formula, space group, system, functional, remark, result
ordered Hf0.5Zr0.5O2, Pc, "Cr_{Hf} center, polar orthorhombic phase, Hf and Zr in alternate (001) planes, charge -1, spin 3/2, about C1 symmetry, nucleus: O with 1 Cr at 2.05 Å, 1 Zr at 2.12 Å and 1 Hf at 2.13 Å, 2.05 Å from the atom with the most spin", DD-PBE0 on HSE06 geometries, "the sign means little, as η is near 1", ¹⁷O NQCC -2.45 MHz
C_Si + F near the 4H-SiC/SiO2 interface (polar faces), -, "at a depth of 0.8 Å in 4H-SiC, measured from interface 1 between its Si face (0001) and SiO2", r2SCAN meta-GGA, one site in one model; includes a wider rearrangement of the stack; not checked against measurements, "F binding energy E_b (vs. free atom, positive = bound, E_F at the 4H-SiC VBM) 5.92 eV"
SiH3SiHSiH3 adsorbed on Ni/Si-terminated NiSi(111) precovered with 1.9 Me-amd per nm², -, "1.54 nm² cell, Me-amd: N,N'-dimethylacetamidinate", RPBE//rev-vdW-DF2, "the same calculation in rev-vdW-DF2 missed its lab check on clean surfaces; the layer rearranges into a higher form than its reference, and a lower one may exist; the search may have missed a lower arrangement of the layer", formation energy w.r.t. SiH4(g) + H2(g) -0.01 eV
"InGaZnO4 (amorphous, low density, 5.24 g/cm³)", -, "O atom (bonded to 2 In and 1 Zn; to 2 In and 2 Zn without the defect; 2.39 Å from the defect) at an O vacancy with one H 4.2 Å away (charge -1; as H on metal; the missing O was bonded to 2 In and 1 Zn; the metals nearest to the vacant site are In at 1.6 Å, In at 1.8 Å, Zn at 2.2 Å, Zn at 2.6 Å and In at 3.4 Å)", r2SCAN meta-GGA, "not checked against measurements; a learned potential made the glass; metals trap two of the electrons, and in HSE06 such forms are almost never as stable as charge +1; without the cell's charged background, about 0.2 eV higher per unit of positive charge; with the core hole its sign may differ", "initial-state contribution to the O 1s binding energy shift from the average over O atoms in the defect-free film -0.32 eV; initial-state contribution to the O 1s binding energy shift, referenced to the same atom with no defect present -0.32 eV"
Mo(C6H6)2(g) + 10 O3(g) → Mo(s) + 12 CO2(g) + 6 H2O(g), -, -, r2SCAN+rVV10//rev-vdW-DF2, "this method missed its lab check, putting depositions too far uphill", ΔE_el for the reaction -80.67 eV; Gibbs free energy change at 200 °C for gaseous reactants and products each at 1 bar -84.94 eV; Gibbs free energy change at 300 °C for gaseous reactants and products each at 1 bar -85.94 eV; Gibbs free energy change at 400 °C for gaseous reactants and products each at 1 bar -86.93 eV
sinoite (disilicon dinitride oxide), -, "nearest-neighbor C_{N}–P_{Si} pair, charge -1, spin 1/2, about C1 symmetry, nucleus: C with 1 P at 1.71 Å and 2 Si at 1.77 Å, part of the defect, 1.71 Å from the atom with the most spin", DD-PBE0 on HSE06 geometries, this charge is never the stable one, A_iso(¹³C) 5.88 MHz; ¹³C anisotropic hyperfine parameter b (A∥ = a + 2b) 1.71 MHz; integrated spin magnetization in the atom's Voronoi volume 0.016 electrons
amorphous ZrO2 on amorphous Al2O3, -, "O vacancy (charge 0; 2.0 Å into the amorphous Al2O3 from the interface; nearest its centre are Al at 1.6 Å, Al at 1.8 Å and Al at 2.2 Å) in a stack", PBEsol on HSE06 geometries, atoms' shifts narrowly missed their lab check; one small model of the interface, "defect-induced O 1s BE shift in the initial-state approximation (one atom, 3.3 Å from the defect center) 0.02 eV; defect-induced Al 2p BE shift in the initial-state approximation (one atom, 3.4 Å from the defect center) 0.10 eV; defect-induced O 1s BE shift in the initial-state approximation (one atom, 3.4 Å from the defect center) -1.07 eV; defect-induced Al 2p BE shift in the initial-state approximation (one atom, 3.6 Å from the defect center) 0.19 eV"
monoclinic hafnium oxide, P21/c, "nearest-neighbor S_{O}–Si_{Hf} pair, charge -1, spin 1/2, on the O site with 4 Hf at a mean 2.20 Å, about C1 symmetry, nucleus: Si with 3 O at 1.66 to 1.70 Å and 1 S at 2.26 Å, part of the defect and with the most spin", HSE06 hybrid DFT, this charge is never the stable one; the isotropic part lacks core polarization, ²⁹Si isotropic hyperfine coupling constant -1287 MHz; A_dip(²⁹Si) (A∥ = A_iso + 2A_dip) -38.7 MHz